According to rVV10, MgVI3Br (C2/m, #12) has a volume of 32.0 Å³ per atom.
According to DFT-LDA, Sc3Ir2Zn (P4/mmm, #123) has a formation energy of -0.86 eV per atom.